First-principles data

Ru2CoAl3 [P4/nmm], (100) surface, 4.1 Å film by r2SCAN -> net magnetic moment μ 0.38 μ_B/atom
Fe₄ScSi₂ [P4₂/mnm], (001) slab, t_film = 3.7 Å by HSE06 -> net magnetic moment μ 1.86 μ_B/atom
Ca2MnO4 [Pbam] by HSE06 -> net magnetic moment μ 0.43 μ_B/atom
FeCoNi3 [R3m], (11-20) surface, 7.4 Å film by r2SCAN -> net magnetic moment μ 1.44 μ_B/atom
BCo₆Hf₂ [Fm3̄m], (111) slab, t_film = 17.2 Å by r2SCAN -> net magnetic moment μ 0.43 μ_B/atom
Ir8Rh2Co [C2/m], (001) surface, 11.6 Å film by HISS -> net magnetic moment μ 0.52 μ_B/atom
ordered Co₂Si₀.₇₅Ge₀.₂₅ [Pm] by r2SCAN -> net magnetic moment μ 0.52 μ_B/atom
Co₃Nb₂Zn₂ [R3̄m] by r2SCAN -> net magnetic moment μ 0.16 μ_B/atom